Simulation summary

crystal; space group; case; functional; remark; electron effective mass [mₑ]
C2H6Mg; P2_1/c; -; MS2; -; 0.45
SiS2; I4/mcm; -; r2SCAN+D3(BJ); -; 0.84
YCdAsO; P4/nmm; on the lattice of YZnAsO; HSE06 hybrid DFT; -; 0.87
Ga3Al5PAs7; R3m; 3 GPa; PBEsol+D3; -; 0.33
InGaTeS; Cm; Cm chemical order, 50% hetero-pairs; r2SCAN+D3(BJ); -; 0.20
Sr2CaNBi; P4/mmm; -; HSE06 hybrid DFT; -; 0.12
Li2ZnGeSe4; Pmn2_1; -; r2SCAN meta-GGA; -; 0.24
SrTa2O6; P4/mmm; biaxially strained by +2% in the (001) plane; TPSS; doubtful; 0.42